DFT results

Task: estimate the r2SCAN result for WVSiGe (Pmm2) (cell parameters taken from WTiSiGe).
Answer: λ 0.567 and mean free path of electrons at 300 K 3.570 nm

Measurements on unstrained Cu (Fm-3m) find an electron–phonon coupling constant of 0.08 (femtosecond pump-probe reflectivity).
Task: estimate the r2SCAN result for copper (Fm-3m) (+1.5% (110) biaxial strain).
Answer: λ 0.132 and mean free path of electrons at 300 K 38.71 nm

Q: What does r2SCAN give for the Zr-Nb-Ir compound Zr3Nb3Ir2 (Pmm2)?
A: The λ is 0.559 and the mean free path of electrons at 300 K is 3.195 nm.

Task: estimate the r2SCAN result for rutile ruthenium dioxide (+1% (110) biaxial strain).
Answer: λ 0.543 and mean free path of electrons at 300 K 5.573 nm

Q: What does r2SCAN give for the Ca-Ag-Zn compound Ca3Ag2Zn (Cmmm)?
A: The λ is 0.424 and the mean free path of electrons at 300 K is 7.494 nm.

Q: What does r2SCAN give for the Ti-Cu-Pd compound Ti6CuPd (Pm-3)?
A: The λ is 0.723 and the mean free path of electrons at 300 K is 1.720 nm.

Task: estimate the r2SCAN result for AuAgZn2 (Fm-3m) (on the lattice of ScAgZn2).
Answer: λ 0.693 and mean free path of electrons at 300 K 8.780 nm

Task: estimate the r2SCAN result for LaAuSi (lanthanum gold silicide) (Pmmm) (cell parameters taken from LaZnSi).
Answer: λ 0.497 and mean free path of electrons at 300 K 6.470 nm